Within r2SCAN meta-GGA, La2NiCu3Si4 [P-4m2] is found to have an interband imaginary permittivity ε″ at 3 eV of 13 and an interband imaginary permittivity ε″ at 5 eV of 10.

Pt9AgSn2 [P4/mmm] was studied in r2SCAN meta-GGA, where its interband imaginary permittivity ε″ at 3 eV equals 16 and its interband imaginary permittivity ε″ at 5 eV equals 6.2.

Within r2SCAN meta-GGA, Ca2Ni4GaSn3 [P-4m2] is found to have an interband imaginary permittivity ε″ at 3 eV of 7.6 and an interband imaginary permittivity ε″ at 5 eV of 6.2.

Within r2SCAN meta-GGA, YPd4Au8 [I4/mmm] is found to have an interband imaginary permittivity ε″ at 3 eV of 12 and an interband imaginary permittivity ε″ at 5 eV of 5.6.

YZrNi2 [P21/m] was studied in r2SCAN meta-GGA, where its interband imaginary permittivity ε″ at 3 eV equals 15 and its interband imaginary permittivity ε″ at 5 eV equals 8.3.

Cu3Au2Be2 [C2/m] was studied in r2SCAN meta-GGA, where its interband imaginary permittivity ε″ at 0.5 eV equals 48, its interband imaginary permittivity ε″ at 0.75 eV equals 43, its interband imaginary permittivity ε″ at 1 eV equals 50, its interband imaginary permittivity ε″ at 1.25 eV equals 36, its interband imaginary permittivity ε″ at 1.5 eV equals 23 and its interband imaginary permittivity ε″ at 2 eV equals 13.

Within r2SCAN meta-GGA, FeNiIrZn [I-4m2] is found to have an interband imaginary permittivity ε″ at 3 eV of 16 and an interband imaginary permittivity ε″ at 5 eV of 7.0.

Zr2IrGe [P21/m] was studied in r2SCAN meta-GGA, where its interband imaginary permittivity ε″ at 3 eV equals 13 and its interband imaginary permittivity ε″ at 5 eV equals 12.

Within r2SCAN meta-GGA, BiInSbO6 [P42nm] is found to have an interband imaginary permittivity ε″ at 3 eV of 1.4 and an interband imaginary permittivity ε″ at 5 eV of 1.7.

Within r2SCAN meta-GGA, Pd3Se2 [C2/c] is found to have an interband imaginary permittivity ε″ at 0.5 eV of 58, an interband imaginary permittivity ε″ at 0.75 eV of 46, an interband imaginary permittivity ε″ at 1 eV of 37, an interband imaginary permittivity ε″ at 1.25 eV of 27, an interband imaginary permittivity ε″ at 1.5 eV of 21 and an interband imaginary permittivity ε″ at 2 eV of 16.

Within r2SCAN meta-GGA, KLi2Ga2Ge2 [R-3m] is found to have an interband imaginary permittivity ε″ at 0.5 eV of 1.1, an interband imaginary permittivity ε″ at 0.75 eV of 2.5, an interband imaginary permittivity ε″ at 1 eV of 4.8, an interband imaginary permittivity ε″ at 1.25 eV of 6.9, an interband imaginary permittivity ε″ at 1.5 eV of 12 and an interband imaginary permittivity ε″ at 2 eV of 15.

BaSn3As3 [R-3] was studied in r2SCAN+rVV10, where its interband imaginary permittivity ε″ at 0.5 eV equals 9.2, its interband imaginary permittivity ε″ at 0.75 eV equals 9.3, its interband imaginary permittivity ε″ at 1 eV equals 11, its interband imaginary permittivity ε″ at 1.25 eV equals 5.5, its interband imaginary permittivity ε″ at 1.5 eV equals 6.3 and its interband imaginary permittivity ε″ at 2 eV equals 5.0.

Within r2SCAN meta-GGA, HfAgIn [Cmcm] is found to have an interband imaginary permittivity ε″ at 0.5 eV of 33, an interband imaginary permittivity ε″ at 0.75 eV of 36, an interband imaginary permittivity ε″ at 1 eV of 28, an interband imaginary permittivity ε″ at 1.25 eV of 27, an interband imaginary permittivity ε″ at 1.5 eV of 24 and an interband imaginary permittivity ε″ at 2 eV of 24.

Within r2SCAN meta-GGA, YPd6Al [P4/mmm] is found to have an interband imaginary permittivity ε″ at 0.5 eV of 36, an interband imaginary permittivity ε″ at 0.75 eV of 38, an interband imaginary permittivity ε″ at 1 eV of 28, an interband imaginary permittivity ε″ at 1.25 eV of 27, an interband imaginary permittivity ε″ at 1.5 eV of 24 and an interband imaginary permittivity ε″ at 2 eV of 27.

CaSc2Zn6 [P6/mmm] was studied in r2SCAN meta-GGA, where its interband imaginary permittivity ε″ at 0.5 eV equals 87, its interband imaginary permittivity ε″ at 0.75 eV equals 58, its interband imaginary permittivity ε″ at 1 eV equals 25, its interband imaginary permittivity ε″ at 1.25 eV equals 20, its interband imaginary permittivity ε″ at 1.5 eV equals 19 and its interband imaginary permittivity ε″ at 2 eV equals 10.

LaRhPdAl2 [P4/nmm] was studied in r2SCAN meta-GGA, where its interband imaginary permittivity ε″ at 3 eV equals 11 and its interband imaginary permittivity ε″ at 5 eV equals 6.0.

Ba2Pd4SnAs3 [P-4m2] was studied in r2SCAN meta-GGA, where its interband imaginary permittivity ε″ at 0.5 eV equals 79, its interband imaginary permittivity ε″ at 0.75 eV equals 36, its interband imaginary permittivity ε″ at 1 eV equals 22, its interband imaginary permittivity ε″ at 1.25 eV equals 20, its interband imaginary permittivity ε″ at 1.5 eV equals 14 and its interband imaginary permittivity ε″ at 2 eV equals 8.1.

Within r2SCAN meta-GGA, Pd2InSn [Pmmn] is found to have an interband imaginary permittivity ε″ at 3 eV of 10 and an interband imaginary permittivity ε″ at 5 eV of 5.6.

Within r2SCAN meta-GGA, Sc2PO [R-3m] is found to have an interband imaginary permittivity ε″ at 3 eV of 6.7 and an interband imaginary permittivity ε″ at 5 eV of 5.6.

PdAg5Au2 [Cm] was studied in r2SCAN meta-GGA, where its interband imaginary permittivity ε″ at 0.5 eV equals 116, its interband imaginary permittivity ε″ at 0.75 eV equals 41, its interband imaginary permittivity ε″ at 1 eV equals 16, its interband imaginary permittivity ε″ at 1.25 eV equals 8.0, its interband imaginary permittivity ε″ at 1.5 eV equals 7.1 and its interband imaginary permittivity ε″ at 2 eV equals 8.0.

Within r2SCAN meta-GGA, Ti2NbC3 [Pnma] is found to have an interband imaginary permittivity ε″ at 3 eV of 22 and an interband imaginary permittivity ε″ at 5 eV of 11.

YMgZn2 [P63/mmc] was studied in r2SCAN meta-GGA, where its interband imaginary permittivity ε″ at 0.5 eV equals 27, its interband imaginary permittivity ε″ at 0.75 eV equals 22, its interband imaginary permittivity ε″ at 1 eV equals 31, its interband imaginary permittivity ε″ at 1.25 eV equals 34, its interband imaginary permittivity ε″ at 1.5 eV equals 28 and its interband imaginary permittivity ε″ at 2 eV equals 22.

Y2TaNi9 [P4/mmm] was studied in r2SCAN meta-GGA, where its interband imaginary permittivity ε″ at 0.5 eV equals 8.6, its interband imaginary permittivity ε″ at 0.75 eV equals 7.2, its interband imaginary permittivity ε″ at 1 eV equals 19, its interband imaginary permittivity ε″ at 1.25 eV equals 27, its interband imaginary permittivity ε″ at 1.5 eV equals 38 and its interband imaginary permittivity ε″ at 2 eV equals 39.

CaNiCu [Cm] was studied in r2SCAN meta-GGA, where its interband imaginary permittivity ε″ at 3 eV equals 8.3 and its interband imaginary permittivity ε″ at 5 eV equals 4.3.

Within r2SCAN meta-GGA, Ca5Pd2Ag [I4/mcm] is found to have an interband imaginary permittivity ε″ at 0.5 eV of 76, an interband imaginary permittivity ε″ at 0.75 eV of 46, an interband imaginary permittivity ε″ at 1 eV of 29, an interband imaginary permittivity ε″ at 1.25 eV of 19, an interband imaginary permittivity ε″ at 1.5 eV of 18 and an interband imaginary permittivity ε″ at 2 eV of 8.9.

Ba5Pd6 [Cmmm] was studied in r2SCAN meta-GGA, where its interband imaginary permittivity ε″ at 3 eV equals 12 and its interband imaginary permittivity ε″ at 5 eV equals 4.2.

BaMg2Pd2Ga2 [R-3m] was studied in r2SCAN meta-GGA, where its interband imaginary permittivity ε″ at 0.5 eV equals 80, its interband imaginary permittivity ε″ at 0.75 eV equals 37, its interband imaginary permittivity ε″ at 1 eV equals 25, its interband imaginary permittivity ε″ at 1.25 eV equals 22, its interband imaginary permittivity ε″ at 1.5 eV equals 10 and its interband imaginary permittivity ε″ at 2 eV equals 7.0.

Within r2SCAN meta-GGA, La2Pt4CuAs3 [P-4m2] is found to have an interband imaginary permittivity ε″ at 0.5 eV of 61, an interband imaginary permittivity ε″ at 0.75 eV of 29, an interband imaginary permittivity ε″ at 1 eV of 16, an interband imaginary permittivity ε″ at 1.25 eV of 17, an interband imaginary permittivity ε″ at 1.5 eV of 15 and an interband imaginary permittivity ε″ at 2 eV of 16.

Within r2SCAN meta-GGA, ThHfCo2H6 [R-3m] is found to have an interband imaginary permittivity ε″ at 3 eV of 11 and an interband imaginary permittivity ε″ at 5 eV of 7.3.

Within r2SCAN meta-GGA, YAg5Al2 [Immm] is found to have an interband imaginary permittivity ε″ at 3 eV of 8.5 and an interband imaginary permittivity ε″ at 5 eV of 5.3.

Within r2SCAN meta-GGA, Ru2Ir [Cm] is found to have an interband imaginary permittivity ε″ at 0.5 eV of 74, an interband imaginary permittivity ε″ at 0.75 eV of 53, an interband imaginary permittivity ε″ at 1 eV of 45, an interband imaginary permittivity ε″ at 1.25 eV of 38, an interband imaginary permittivity ε″ at 1.5 eV of 43 and an interband imaginary permittivity ε″ at 2 eV of 48.

Within r2SCAN+rVV10, Y4Bi3As [Cmmm] is found to have an interband imaginary permittivity ε″ at 3 eV of 14 and an interband imaginary permittivity ε″ at 5 eV of 9.9.